| crystal | symmetry | case | theory | result | experimental value |
|---|---|---|---|---|---|
| ZrAuAl | F-43m, #216 | +1% (001) biaxial strain | DFT-PBEsol | computed smallest direct gap 0.391 eV | - |
| InGaO3 II | - | +1.5% [0001]/[11-20] shear strain | hybrid DFT (HSE06) | computed smallest direct gap 3.514 eV | unstrained InGaO3 (β-Ga2O3 type, C2/m): band gap 3.3 eV (approximate) |
| Cd3ZnS2Te2 | R3m | - | hybrid DFT (HSE06) | computed smallest direct gap 0.964 eV; hole mass (harmonic mean over directions) 0.315 m_e | - |
| CaClI | C2/m, #12 | uniaxial strain ε = -1.5% along [001] | PBEsol+D3 | computed smallest direct gap 4.056 eV | - |
| GaAl2As3 | C222_1, #20 | - | CAM-B3LYP | computed smallest direct gap 4.690 eV | - |
| MgHgSi2Sb4 | I-4 | - | DFT (LDA) | computed smallest direct gap 0.416 eV | - |
| ordered AlAs0.75Sb0.25 | R3m, #160 | - | hybrid DFT (HSE06) | computed smallest direct gap 1.518 eV; hole mass (harmonic mean over directions) 0.274 m_e | - |
| cubic BaZrO3 | Pm-3m | +2% uniaxial strain along [001] | B3PW91 | computed smallest direct gap 5.147 eV | unstrained BaZrO3 (cubic perovskite, Pm-3m): smallest direct gap 5.3 eV (Gamma-Gamma) |
| PbBr3 | C2/m, #12 | +1.12% [100]/[010] shear strain | evGW0@PBEsol | computed smallest direct gap 3.646 eV | - |
| Ba2AgAuO4 | C2/m, #12 | +1.12% [100]/[001] shear strain | DFT-PBEsol | computed smallest direct gap 1.015 eV | - |
| YCuW2O8 | P-1, #2 | - | GW (G₀W₀@HSE06) | computed smallest direct gap 2.831 eV | - |
| Cd4Zn2S3Se3 | P3m1, #156 | - | hybrid DFT (HSE06) | computed smallest direct gap 1.722 eV | - |